DFT results

formula & space group & theory & N$_v$*K* (electrons, HSE06) & n-type DOS effective mass m$_d$* at the HSE06 level [m₀] & effective mass m* of electrons along the axis of smallest mass from the HSE06 hybrid functional [m₀] & HSE06 electron effective mass along the heaviest direction [m₀] & minimum same-k energy spacing from the lowest conduction band to the next near the conduction band minimum in HSE06 [eV] & assured N$_v$*K* for electrons (HSE06) \\
\hline
β-SnS & - & a calculation of masses (PBEsol's bands fitted to HSE06's, without spin-orbit coupling) & 2.5 & 0.37 & 0.08 & 0.95 & 2.65 & 2.5 \\
orthorhombic Sr$_2$BeSb$_2$ & Ibam, no. 72 & a calculation of masses (PBEsol's bands fitted to HSE06's, without spin-orbit coupling) & 1.2 & 0.76 & 0.42 & 1.15 & 0.33 & 1.2 \\